| Compound | System | Functional | Result |
|---|---|---|---|
| first transition state in the aqueous cleavage of the Si-Si bond of Si(SiH3)F2-SiH3 (a cluster model of silicon) by OH⁻ | 4 further explicit waters, etchant at 1 mol/L, associative path; at this point: Si-O forms and 2 H transfers | B3LYP-D4/C-PCM | internuclear distance of the scissile Si–Si bond to the leaving group 2.348 Å; unsigned wavenumber of the imaginary mode 834 cm^-1; length of the forming Si–O bond 2.509 Å; angle between the incoming and leaving groups at the reaction center 77 deg |
| aqueous-phase intermediate of the oxidation of SiH(SiH3)2-SiH3, a silicon cluster model, at its Si-Si bond by the HO2⁻ anion | no further explicit waters, etchant at 1 mol/L, multistep oxidation; at this point: adduct | B3LYP-D4/C-PCM | internuclear distance of the scissile Si–Si bond to the leaving group 2.358 Å; internuclear separation R(Si–O) of the new bond 1.860 Å; angle between the newly bound group and the leaving group at the reaction center 87 deg |
| TS1 for aqueous H2O2 oxidation of the Si-Si bond in the silicon cluster SiH2(SiH3)-SiH3 | 1 further explicit water, etchant at 1 mol/L, multistep oxidation; at this point: Si-O forms | B3LYP-D4/C-PCM | internuclear distance of the scissile Si–Si bond to the leaving group 2.344 Å; unsigned wavenumber of the imaginary mode 36 cm^-1 |
| third saddle point in the aqueous-phase reaction of OH⁻ with the Si-Si bond of Si(OH)3-SiH2SiH3 (Si cluster model) | 3 further explicit waters, etchant at 1 mol/L, associative path; at this point: H transfer | B3LYP-D4/C-PCM | internuclear distance of the scissile Si–Si bond to the leaving group 4.055 Å; unsigned wavenumber of the imaginary mode 1082 cm^-1 |
| first intermediate in the aqueous cleavage of the Si-Si bond of SiH3-SiH3 (a cluster model of silicon) by OH⁻ | 4 further explicit waters, etchant at 1 mol/L, associative path; at this point: adduct | B3LYP-D4/C-PCM | internuclear distance of the scissile Si–Si bond to the leaving group 2.353 Å; internuclear separation R(Si–O) of the new bond 1.920 Å; angle between the newly bound group and the leaving group at the reaction center 95 deg |
| first transition state in the aqueous oxidation of the Si-Si bond of Si(OH)3-Si(SiH3)(GeH3)2 (a cluster model of SiGe) by H2O2 | 3 further explicit waters, etchant at 1 mol/L, multistep oxidation; at this point: Si-O forms and H transfer | B3LYP-D4/C-PCM | internuclear distance of the scissile Si–Si bond to the leaving group 2.359 Å; unsigned wavenumber of the imaginary mode 501 cm^-1; length of the forming Si–O bond 2.017 Å; angle between the incoming and leaving groups at the reaction center 84 deg |
| INT2 for cleavage of the Si-Si bond of the silicon model cluster SiH2(SiH3)-SiH3 by OH⁻ in aqueous solution | 2 further explicit waters, etchant at 1 mol/L, associative path; at this point: with the bond broken and a new group on the center | B3LYP-D4/C-PCM | internuclear distance of the scissile Si–Si bond to the leaving group 4.072 Å; internuclear separation R(Si–O) of the new bond 1.665 Å; angle between the newly bound group and the leaving group at the reaction center 49 deg |
| second intermediate in the aqueous cleavage of the Si-Si bond of SiF2-Si on an edge of a ten-atom cage cut from silicon and capped with H, as on a (100) face (a cluster model of silicon) by acid hydrolysis with H3O⁺ | 3 further explicit waters, etchant at 1 mol/L, associative path; at this point: adduct | B3LYP-D4/C-PCM | internuclear distance of the scissile Si–Si bond to the leaving group 2.357 Å; internuclear separation R(Si–O) of the new bond 1.723 Å; angle between the newly bound group and the leaving group at the reaction center 122 deg |
| second TS for breaking the Si-Si bond of SiF3-SiH2SiH3 (model cluster for silicon) by HF in water | 3 further explicit waters, etchant at 1 mol/L, associative path; at this point: Si-Si breaks and H transfer | B3LYP-D4/C-PCM | internuclear distance of the scissile Si–Si bond to the leaving group 3.389 Å; unsigned wavenumber of the imaginary mode 69 cm^-1 |
| third transition state in the aqueous oxidation of the Si-Si bond of Si(OH)3-SiH2BH3⁻ (a cluster model of boron-doped silicon) by peracetic acid | 3 further explicit waters, etchant at 1 mol/L, multistep oxidation; at this point: Si-O forms, Si-Si breaks, O-O breaks and 2 H transfers | B3LYP-D4/C-PCM | internuclear distance of the scissile Si–Si bond to the leaving group 2.403 Å; unsigned wavenumber of the imaginary mode 424 cm^-1 |
| fourth transition state in the aqueous cleavage of the Si-Si bond of SiH(NH2)2-SiH3 (a cluster model of silicon-rich nitride) by HF | 3 further explicit waters, etchant at 1 mol/L, associative path; at this point: Si-Si breaks | B3LYP-D4/C-PCM | internuclear distance of the scissile Si–Si bond to the leaving group 3.241 Å; unsigned wavenumber of the imaginary mode 147 cm^-1 |
| second transition state in the aqueous oxidation of the Si-Si bond of SiHF-Si on an edge of a ten-atom cage cut from silicon and capped with H, as on a (100) face (a cluster model of silicon) by H2O2 with F⁻ | 3 further explicit waters, etchant at 1 mol/L, its parts already together, multistep oxidation; at this point: 2 H transfers | B3LYP-D4/C-PCM | internuclear distance of the scissile Si–Si bond to the leaving group 2.363 Å; unsigned wavenumber of the imaginary mode 762 cm^-1 |
| first intermediate in the aqueous cleavage of the Si-Si bond of Si(SiH3)(OH)2-SiH3 (a cluster model of silicon) by OH⁻ | 2 further explicit waters, etchant at 1 mol/L, associative path; at this point: adduct | B3LYP-D4/C-PCM | internuclear distance of the scissile Si–Si bond to the leaving group 2.367 Å |
| intermediate in the aqueous oxidation of the Si-Si bond of SiHF2-SiH3 (a cluster model of silicon) by H2O2 with HCl | 3 further explicit waters, etchant at 1 mol/L, its parts already together, multistep oxidation; at this point: adduct | B3LYP-D4/C-PCM | internuclear distance of the scissile Si–Si bond to the leaving group 2.362 Å; internuclear separation R(Si–O) of the new bond 1.865 Å; angle between the newly bound group and the leaving group at the reaction center 87 deg |
| first intermediate in the aqueous cleavage of the Si-Si bond of Si(OH)3-Si(OH)3 (a cluster model of silicon) by OH⁻ | 3 further explicit waters, etchant at 1 mol/L, associative path; at this point: adduct | B3LYP-D4/C-PCM | internuclear distance of the scissile Si–Si bond to the leaving group 2.368 Å |
| third transition state in the aqueous cleavage of the Si-Si bond of Si(OH)F-Si on an edge of a ten-atom cage cut from silicon and capped with H, as on a (100) face (a cluster model of silicon) by NH2O⁻ | 3 further explicit waters, etchant at 1 mol/L, associative path; at this point: H transfer | B3LYP-D4/C-PCM | internuclear distance of the scissile Si–Si bond to the leaving group 4.146 Å; unsigned wavenumber of the imaginary mode 1104 cm^-1 |
| first transition state in the aqueous cleavage of the Si-Si bond of Si(OH)3-Si(OH)3 (a cluster model of silicon) by HF | 3 further explicit waters, etchant at 1 mol/L, associative path; at this point: Si-F forms | B3LYP-D4/C-PCM | internuclear distance of the scissile Si–Si bond to the leaving group 2.335 Å; unsigned wavenumber of the imaginary mode 122 cm^-1; length of the forming Si–F bond 2.129 Å; angle between the incoming and leaving groups at the reaction center 79 deg |
| the intermediate in the aqueous oxidation of the Si-Si bond of SiHF-Si on an edge of a ten-atom cage cut from silicon and capped with H, as on a (100) face (a cluster model of silicon) by H2O2 with NH3 | 3 further explicit waters, etchant at 1 mol/L, its parts already together, multistep oxidation; at this point: adduct | B3LYP-D4/C-PCM | internuclear distance of the scissile Si–Si bond to the leaving group 2.374 Å; internuclear separation R(Si–O) of the new bond 1.867 Å; angle between the newly bound group and the leaving group at the reaction center 83 deg |
| intermediate in the aqueous oxidation of the Si-Si bond of SiF3-SiH2BH3⁻ (a cluster model of boron-doped silicon) by peracetic acid | 3 further explicit waters, etchant at 1 mol/L, multistep oxidation; at this point: adduct | B3LYP-D4/C-PCM | internuclear distance of the scissile Si–Si bond to the leaving group 2.356 Å; internuclear separation R(Si–O) of the new bond 1.839 Å; angle between the newly bound group and the leaving group at the reaction center 86 deg |
| the reactant complex of the gas-phase reaction CoCp(CO) + Si(OH)3(Si(OH)3) → Co(Si(OH)3)2Cp(CO) | triplet; second reactant: a molecular model of an oxygen vacancy, which is an Si-Si bond; surface modeled: silica | ωB97X-D3(BJ) | scissile Si–Si bond distance 2.33 Å; Mayer BO for the Si-Si bond that undergoes cleavage 0.89; Co-Si distance, shorter of the reaction's new bonds 3.33 Å; MBO of the shorter Co–Si bond formed by the reaction 0.02; bond distance d_Co–Si of the longer bond created by the reaction 3.86 Å; cobalt–silicon Mayer bond order for the longer bond formed during the reaction 0.00 |
| the second transition state in the aqueous cleavage of the Si-Si bond of Si(SiH3)2(OH)-SiH3 (a cluster model of silicon) by OH⁻ | 2 further explicit waters, etchant at 1 mol/L, associative path; at this point: Si-Si breaks | B3LYP-D4/C-PCM | internuclear distance of the scissile Si–Si bond to the leaving group 2.812 Å; unsigned wavenumber of the imaginary mode 40 cm^-1 |
| the intermediate in the aqueous cleavage of the Si-Si bond of Si(SiH3)F2-SiH3 (a cluster model of silicon) by HF2⁻ | no further explicit waters, etchant at 1 mol/L, associative path; at this point: adduct | B3LYP-D4/C-PCM | internuclear distance of the scissile Si–Si bond to the leaving group 2.351 Å |
| second transition state in the aqueous oxidation of the Si-Si bond of SiH(OSiH3)2-SiH3 (a cluster model of silicon's native oxide) by ClO⁻ | 3 further explicit waters, etchant at 1 mol/L, multistep oxidation; at this point: Si-O forms, Si-Si breaks and O-Cl breaks | B3LYP-D4/C-PCM | internuclear distance of the scissile Si–Si bond to the leaving group 2.425 Å; unsigned wavenumber of the imaginary mode 288 cm^-1 |
| the second intermediate in the aqueous cleavage of the Si-Si bond of Si(SiH3)2(OH)-SiH3 (a cluster model of silicon) by OH⁻ | 6 further explicit waters, etchant at 1 mol/L, associative path; at this point: with the bond broken and a new group on the center | B3LYP-D4/C-PCM | internuclear distance of the scissile Si–Si bond to the leaving group 4.070 Å |
| third transition state in the aqueous cleavage of the Si-Si bond of Si(OH)2-Si on an edge of a ten-atom cage cut from silicon and capped with H, as on a (100) face (a cluster model of silicon) by NH2O⁻ | 3 further explicit waters, etchant at 1 mol/L, associative path; at this point: H transfer | B3LYP-D4/C-PCM | internuclear distance of the scissile Si–Si bond to the leaving group 3.939 Å; unsigned wavenumber of the imaginary mode 1458 cm^-1 |
| second transition state in the aqueous cleavage of the Si-Si bond of SiH(OSiH3)(SiH3)-SiH3 (a cluster model of silicon's native oxide) by water (helped by H3PO4) | 3 further explicit waters, etchant at 1 mol/L, associative path; at this point: Si-Si breaks | B3LYP-D4/C-PCM | internuclear distance of the scissile Si–Si bond to the leaving group 3.298 Å; unsigned wavenumber of the imaginary mode 82 cm^-1 |
| TS-1 of Si-Si bond breaking by HF in the silicon model cluster SiF3-Si(OH)3 in aqueous solution | 3 further explicit waters, etchant at 1 mol/L, associative path; at this point: Si-F forms, Si-O forms and H transfer | B3LYP-D4/C-PCM | internuclear distance of the scissile Si–Si bond to the leaving group 2.339 Å; unsigned wavenumber of the imaginary mode 120 cm^-1 |